Ag on the Au site (AgAu) in tetragonal Nb3Au in P4/mmm, No. 123 (1 in 8) was studied in DFT-HSE06, where its mean density of states in a window of roughly ±0.4 eV centred on EF equals 0.738 states/eV per atom.
Within GFN1-xTB (tight binding), GeSi8C in Imm2 is found to have a mean density of states in a window of roughly ±0.4 eV centred on EF of 0.071 states/eV per atom.
monoclinic NiPd5C2 in C2, No. 5 was studied in DFT-HSE06, where its mean density of states in a window of roughly ±0.4 eV centred on EF equals 0.303 states/eV per atom and its alloy formation enthalpy from the R-3c parent compounds Ni3C and Pd3C equals 22.51 meV per atom.
Within DFT-r2SCAN, neutral antisite Ni on the Sc sublattice (NiSc) (16-fold site) in monoclinic Sc3Co2Ni7 in C2/m, No. 12 (36-atom cell) is found to have a mean density of states in a window of roughly ±0.4 eV centred on EF of 0.854 states/eV per atom, a spin polarization near the Fermi level of -47.05 %, a net spin magnetization integrated over the cell of 15.32 μB and a largest local spin magnetic moment μ_spin of 1.811 μB.
Within DFT (LDA), Fe on the Ni site (FeNi) in tetragonal Sc3PdNi2 in P4/mmm, No. 123 (1 in 8) is found to have a mean density of states in a window of roughly ±0.4 eV centred on EF of 0.696 states/eV per atom.
Within DFT-HSE06, Cu on the Zn site (CuZn) in monoclinic ZnInGeAs3 in Cm, No. 8 (1 in 6) is found to have a mean density of states in a window of roughly ±0.4 eV centred on EF of 0.120 states/eV per atom.
Sn on the Sb site (SnSb) in cubic Sr4SbTe3 in Pm-3m, No. 221 (1 in 4) was studied in DFT-r2SCAN, where its mean density of states in a window of roughly ±0.4 eV centred on EF equals 0.501 states/eV per atom.
Within HISS, orthorhombic Hf3ZrMo2Si4 in Amm2, No. 38 is found to have a mean density of states in a window of roughly ±0.4 eV centred on EF of 0.241 states/eV per atom and an alloy formation enthalpy from the P4/mbm parent compounds Hf2MoSi2 and Zr2MoSi2 of -0.179 meV per atom.